DFT results

When ScPd4Cu (C2/m) is calculated with DFT (r2SCAN), the E_f is -0.5 eV atom⁻¹.
When Y2Zn12Al5 (R-3m) is calculated with DFT (r2SCAN), the average Y Bader charge is 1.60 e, the average Zn Bader charge is -0.49 e and the average Al Bader charge is 0.53 e.
We ran DFT (r2SCAN) on FeAgZn4 (P4/mmm) and found that its electronic density of states at the Fermi level N(E_F) is 0.29 per eV per atom.
We ran DFT (r2SCAN) on InPuOS2 (P4/nmm) and found that its site-resolved magnetic moment (Pu) is 4.10 μ_B and its site-resolved magnetic moment (O) is -0.05 μ_B.
We ran hybrid DFT (HSE06) on Gd3AmZr4O14 (R-3m) and found that its theoretical direct gap E_g^dir is 3.47 eV.
We ran DFT (r2SCAN) on NiAu6Zn2 (C2/m) and found that its E_f is -0.1 eV atom⁻¹.
We ran DFT (r2SCAN) on Ba2BiV3O11 (P21/c) and found that its bulk-to-shear modulus ratio is 2.63, its v_l is 4.30 km/s, its shear sound velocity is 2.16 km/s, its average speed of sound is 2.42 km/s, its Debye temperature θ_D is 289 K and its minimum lattice thermal conductivity κ_min is 0.77 W m-1 K-1.
When MgHf2Ag (P4mm) is calculated with DFT (r2SCAN), the Hf 5d partial density of states at the Fermi level per eV per Hf atom is 0.37 and the Ag 4d partial density of states at the Fermi level per eV per Ag atom is 0.027.
When LaY7O12 (C2/c) is calculated with r2SCAN + spin-orbit coupling, the spin splitting of the valence band is 0.00 meV, the valence-band spin-splitting strength α_v is 0.00 eV Å, the spin splitting Δ_CB is 0.00 meV and the conduction-band spin-splitting constant α is 0.00 eV Å.
When Y3Mg3IrCu2 (P-62m) is calculated with DFT (r2SCAN), the Y 4d partial density of states at the Fermi level per eV per Y atom is 1.47, the Ir 5d partial density of states at the Fermi level per eV per Ir atom is 0.41 and the Cu 3d partial density of states at the Fermi level per eV per Cu atom is 0.092.
When K2Ag2HfTe4 (C222) is calculated with DFT (r2SCAN), the non-SOC r2SCAN band gap is 1.64 eV.
When Sc3Ag4Zn4 (Immm) is calculated with DFT (r2SCAN), the intraband plasma frequency is 3.99 eV, the v_F,rms is 4.36 ×10⁵ m/s, the figure of merit ρ_0λ is 14.8 ×10⁻¹⁶ Ω m², the min. plasma freq. is 2.61 eV, the largest principal plasma frequency is 4.94 eV and the product of resistivity and electron mean free path along the most favourable axis is 10.8 ×10⁻¹⁶ Ω m².